Calculated properties

CrHg2O6Pa (R-3, #148) by r2SCAN+U -> cell volume per atom 13.0 Å³ per atom
Al4CuY2Zn3 (P-4m2, #115) by r2SCAN meta-GGA -> zz component of the Y electric-field-gradient tensor in its principal axis system 3.39 ×10²¹ V/m², asymmetry parameter of the electric field gradient at Y 0.25, zz component of the Cu electric-field-gradient tensor in its principal axis system -1.98 ×10²¹ V/m², asymmetry parameter of the electric field gradient at Cu 0.00, magnitude of CQ(Cu) 10.6 MHz, max. NQR freq. (Cu) 5.28 MHz
Mg4PdGa (C2/c) by r2SCAN meta-GGA -> minimum magnesium–palladium bond distance d_min 2.65 Å, minimum magnesium–gallium bond distance d_min 2.83 Å
GeV4S8 (I-4m2) by r2SCAN meta-GGA -> ratio of bulk to shear moduli (K/G) 1.38, longitudinal elastic wave velocity (vl) 5.76 km/s, vt 3.50 km/s, average speed of sound 3.86 km/s, ΘD 438 K, minimal lattice thermal conductivity (k_min) 1.0 W m-1 K-1
Ag2Mg3Zn7 (R-3m, #166) by r2SCAN meta-GGA -> shear elastic modulus 45.3 GPa, E 115 GPa, Poisson's ratio 0.27, ρ 6.28 g/cm³, bulk modulus under hydrostatic loading 81.7 GPa, universal anisotropy index (5G_V/GR + KV/KR − 6) 0.14
NpO6Pr2 (Pnnm, #58) by r2SCAN meta-GGA -> magnitude of the Np spin magnetic moment with spin-orbit coupling, excluding 4f moments 0.93 Bohr magnetons, net non-4f spin moment including spin–orbit interaction 0.94 μB per formula unit
H6K2Pt (Fm-3m, #225) by r2SCAN meta-GGA -> per-atom electron population of the occupied K(3p) states 6.0, mean energy of the filled potassium 3p states measured from the valence band edge -11.47 eV, per-atom electron population of the occupied Pt(5d) states 8.8, mean energy of the filled platinum 5d states measured from the valence band edge -1.68 eV, per-atom electron population of the occupied H(1s) states 1.3, mean energy of the filled hydrogen 1s states measured from the valence band edge -1.31 eV
AcNaO8Tc2 (I-4, #82) by r2SCAN meta-GGA -> average Bader charge of Na 0.91 e, average Bader charge of Ac 2.41 e, average Bader charge of Tc 2.43 e, average Bader charge of O -1.02 e
ClFYb (P4/nmm, #129) by r2SCAN meta-GGA -> single-crystal elastic constant C11 106 GPa, single-crystal elastic constant C12 40.2 GPa, single-crystal elastic constant C13 48.2 GPa, single-crystal elastic constant C33 81.7 GPa, single-crystal elastic constant C44 37.8 GPa, single-crystal elastic constant C66 38.5 GPa
PbAm3I8 (P3m1) by r2SCAN+rVV10 shifted to the HSE06 gap -> index of refraction at 589 nm for light polarized perpendicular to the c-axis 2.35, refractive index at 589 nm for light polarized along c 2.30
C5H9O4PS (Pna21) by r2SCAN+rVV10 -> average Bader charge of C 0.34 e, average Bader charge of H 0.13 e, average Bader charge of P 3.41 e, average Bader charge of O -1.31 e, average Bader charge of S -1.07 e
B2CCeRh2 (I4/mmm, #139) by r2SCAN meta-GGA -> absorptive part of the interband relative permittivity at 0.5 eV 70, absorptive part of the interband relative permittivity at 0.75 eV 49, absorptive part of the interband relative permittivity at 1 eV 38, absorptive part of the interband relative permittivity at 1.25 eV 33, absorptive part of the interband relative permittivity at 1.5 eV 29, absorptive part of the interband relative permittivity at 2 eV 23